Calculated properties

[r2SCAN] IrPt2B2 [P6_3/mmc]: formation energy from the elements = -0.22 eV atom⁻¹
[r2SCAN] NaInI2 [R-3m]: formation energy from the elements = -0.98 eV atom⁻¹
[r²SCAN+rVV10] ThSiTe [P-3m1]: formation energy from the elements = -0.99 eV atom⁻¹
[r2SCAN] V2Au6AlC [Pm], no spin: formation energy from the elements = -0.26 eV atom⁻¹
[r²SCAN+rVV10] LaF3 [P-3c1]: formation energy from the elements = -4.56 eV atom⁻¹ [experiment: formation enthalpy -1732 kJ/mol, or -4.488 eV/atom]
[r²SCAN+rVV10] TlCuBeSe2 [Cmme]: formation energy from the elements = -0.53 eV atom⁻¹
[r2SCAN] PaON [P4/nmm]: formation energy from the elements = -2.73 eV atom⁻¹
[r2SCAN] LaNiGaGe2 [I4mm]: formation energy from the elements = -0.67 eV atom⁻¹
[r²SCAN+rVV10] K2Pt3 [P-3m1]: formation energy from the elements = -0.13 eV atom⁻¹
[r2SCAN] Tl2Sr3Pb2F12 [Cm]: formation energy from the elements = -3.18 eV atom⁻¹
[r2SCAN] guanajuatite (Bi2Se3): formation energy from the elements = -0.42 eV atom⁻¹ [experiment: Bi2Se3 (R-3m): formation enthalpy -33.9 kcal/mol (298 K, free-energy function of solid estimated, Knudsen effusion)]
[r²SCAN+D4] ThTeO4 [P21/c]: formation energy from the elements = -2.65 eV atom⁻¹
[r2SCAN] La2Ir5B4 [Fmmm]: formation energy from the elements = -0.81 eV atom⁻¹
[r2SCAN] Ca2ZnTeO6 [P2_1/c]: formation energy from the elements = -2.24 eV atom⁻¹
[r2SCAN] Cs3SbO4 [Pmmn]: formation energy from the elements = -1.70 eV atom⁻¹
[r2SCAN] ThIrP [P6_3/mmc]: formation energy from the elements = -1.38 eV atom⁻¹
[r2SCAN] wurtzite BAs: formation energy from the elements = -0.09 eV atom⁻¹
[r²SCAN+rVV10] NiSe2 [Fd-3m]: formation energy from the elements = -0.32 eV atom⁻¹ [experiment: NiSe2 (Pa-3): formation enthalpy -115.5 kJ/mol (298.15 K, direct reaction calorimetry)]
[r²SCAN+rVV10] Ca(H2PO2)2 [C2/c]: formation energy from the elements = -1.64 eV atom⁻¹ [experiment: formation enthalpy -1752.7 kJ/mol, or -1.6514 eV/atom (single crystal, 298 K)]
[r²SCAN+U] K3MnCrO8 [R3m]: formation energy from the elements = -1.75 eV atom⁻¹
[r2SCAN] Na3NO4 [R3c]: formation energy from the elements = -1.12 eV atom⁻¹
[r2SCAN] Dy2MgPd2 [P4/mbm]: formation energy from the elements = -0.81 eV atom⁻¹
[r²SCAN+rVV10] rhombohedral perovskite LaAlO3: formation energy from the elements = -3.71 eV atom⁻¹ [experiment: formation enthalpy -1801.6 kJ/mol (perovskite, 298 K)]
[vdW-DF-cx] Cs2Cl [R-3m]: formation energy from the elements = -1.38 eV atom⁻¹
[r2SCAN] magnetoplumbite-type CaAl12O19: formation energy from the elements = -3.31 eV atom⁻¹ [experiment: formation enthalpy -10700 kJ/mol (hibonite, 298 K)]
[vdW-DF-cx] TlF [Pbcm]: formation energy from the elements = -1.71 eV atom⁻¹ [experiment: formation enthalpy -74 kcal/mol (298 K)]
[r²SCAN+rVV10] TlScSe2 [P6_3/mmc], non-spin-polarized: formation energy from the elements = -1.46 eV atom⁻¹
[HSE06] BaCu2AsF [R-3m]: formation energy from the elements = -1.51 eV atom⁻¹
[r2SCAN] Er3Pt2 [R-3]: formation energy from the elements = -1.22 eV atom⁻¹
[r²SCAN+rVV10] KCl3 [Pa-3]: formation energy from the elements = -1.27 eV atom⁻¹
[r²SCAN+rVV10] PbNbSe2 [P-6m2]: formation energy from the elements = -0.84 eV atom⁻¹
[r²SCAN+U] CaNiO3 [R-3]: formation energy from the elements = -1.73 eV atom⁻¹